Computed values

| formula | symmetry | theory | a-axis resistivity at 300 K [μΩ-cm] | ρc(300 K) [μΩ-cm] |
|---|---|---|---|---|
| SrRu2P2 | I4/mmm | DFT (r2SCAN) | 22 | 25 |